When the (11-20) surface of InAlN2 (P3m1) (5.0 Å film) is calculated with MACE-MPA-0 (machine-learned potential), the surface energy σ is 1.48 J m-2.
We ran PBEsol on AlAs4Ga4P (I-4m2) and found that its shear sound speed (polycrystalline) is 3.042 km/s and its ΘD (elastic) is 357.7 K.
We ran LDA on a thin film exposing the (110) face of AgAl2Cu (t ≈ 8 Å, outermost Ag atoms replaced with Au) and found that its work function Φ is 4.79 eV.
When AlAsScV (Pmn21) is calculated with MACE-MPA-0 (machine-learned potential), the B0 is 104 GPa.